DFT results

At the HLE17 level, Ta2NbMoSe8 (space group P-6m2) shows a density of states within about 0.4 eV of the Fermi energy of 0.566 states/eV per atom. According to PET-OMAD-S (machine-learned potential), Mg$_3$Rh$_2$Cu (space group P4/mmm, No. 123) has a lowest ω$_{opt}$(Γ) (< 0 if imaginary) of 103.9 1/cm. According to r2SCAN+SOC, the (001) surface of Mg$_3$MoN$_3$ (space group Cmcm, No. 63) (11.1 Å film) has a density of states within about 0.2 eV of the Fermi energy of 0.198 states/eV per atom. At the HISS level, the (100) surface of Al$_3$B$_2$As$_5$ (space group Imm2, No. 44) (5.6 Å film) shows an ionization energy of 5.85 eV.